{"formula": "ScNiGe", "sg": "Pnma, No. 62", "xc": "r2SCAN meta-GGA", "clean-limit λL (r2SCAN, SOC-corrected where applicable) [nm]": 65, "ξ_clean [nm]": 2703, "product λ⟨ω²⟩ of EPC constant and mean square phonon frequency in r2SCAN, with any SOC correction [meV²]": 143, "α²F-weighted log-average phonon energy from r2SCAN, including any correction for SOC [meV]": 17.1}